DFT results

Crystal  Symmetry  Theory  Remark  Volume [Å³/atom]
U2Ni3Al  P6_3/mmc, #194  r²SCAN  doubtful  15.1
WCoFe6  Fmmm  PET-OMat-S (machine-learned potential)  -  11.5